Simulation summary

Crystal  Space group  Case  Method  Lowest optical-branch frequency at the BZ center (negative for an imaginary mode) [cm-1]  Mean electronic dielectric constant ε∞  Polarization-averaged long-wavelength refractive index  Birefringence n∥ − n⊥ relative to the optic axis
NaLi2BiBr6  R-3  +1.5% biaxial strain in the (0001) plane  r2SCAN  41.79  3.500  1.871  -0.171